Within AM05, Ti substituting for V (6-fold site) in V2AlO4 (Imma) (1 in 8) is found to have an electronic density of states near the Fermi level (within about 0.4 eV) of 0.529 states/eV per atom, a spin polarization around the Fermi energy of 81.42 %, a net spin magnetic moment per cell of 18.81 μ_B and a largest on-site spin moment of 2.310 μ_B. WGe (P213) was studied in DFT-r2SCAN, where its electronic density of states near the Fermi level (within about 0.4 eV) equals 0.561 states/eV per atom. Within DFT-r2SCAN, Mg2AsH (P4/mmm, No. 123) is found to have an electronic density of states near the Fermi level (within about 0.4 eV) of 0.039 states/eV per atom. Within PBE+D3(BJ), rock salt tin monoarsenide (Fm-3m, No. 225) is found to have an electronic density of states near the Fermi level (within about 0.4 eV) of 0.356 states/eV per atom.